{"compound": "Sc2Pd2Sn", "space_group": "R-3m", "method": "r2SCAN", "density of states within about 0.2 eV of the Fermi level [states/eV per atom]": 0.210}